r2SCAN predicts that CuRhSnS$_{4}$ (Imma, #74) (remark: without LO-TO splitting) has a highest-frequency Γ mode without LO–TO splitting of 386 cm⁻¹.
r2SCAN gives Ca$_{2}$Mg(PO$_{4}$)$_{2}$·2H$_{2}$O (P-1, #2) (remark: without LO-TO splitting) a highest-frequency Γ mode without LO–TO splitting of 3209 cm⁻¹.
r2SCAN+rVV10 gives K$_{2}$LiInBi$_{2}$ (Ibam, #72) (remark: without LO-TO splitting) a highest-frequency Γ mode without LO–TO splitting of 286 cm⁻¹.
r2SCAN predicts that CaPd$_{3}$In$_{2}$ (P6$_{3}$/mmc, #194) (remark: without LO-TO splitting) has a highest-frequency Γ mode without LO–TO splitting of 197 cm⁻¹.
r2SCAN gives Ba$_{3}$Mo$_{2}$O$_{6}$N$_{2}$ (R-3m, #166) (remark: has imaginary modes; without LO-TO splitting) a highest-frequency Γ mode without LO–TO splitting of 1010 cm⁻¹.
r2SCAN+rVV10 gives orthorhombic H6 Li2 N3 Rb1 (Cmcm) (remark: has imaginary modes; without LO-TO splitting) a highest-frequency Γ mode without LO–TO splitting of 3506 cm⁻¹.
r2SCAN+rVV10 gives HgCdAsBr (Pmma) (remark: without LO-TO splitting) a highest-frequency Γ mode without LO–TO splitting of 246 cm⁻¹.
r2SCAN+rVV10 predicts that Ag$_{2}$HgSiSe$_{3}$S (Cm, #8) (remark: without LO-TO splitting) has a highest-frequency Γ mode without LO–TO splitting of 509 cm⁻¹.